DFT results

HISS predicts that N_O near the interface of an a-SiO2 layer on a-InGaZnO4 (model #2) (3.5 Å into the amorphous InGaZnO4 from interface 2) (remark: one site in one model; shallow levels aren't counted; includes a wider rearrangement of the stack; a more oxidized form may be more stable; a charge that is stable in HSE06 wasn't tried in r2SCAN; its depth differs with its charge) has a stable charge state at the VBM of amorphous InGaZnO4 of 5 e and a thermodynamically stable charge state for EF at the a-InGaZnO4 CBM of -1 e.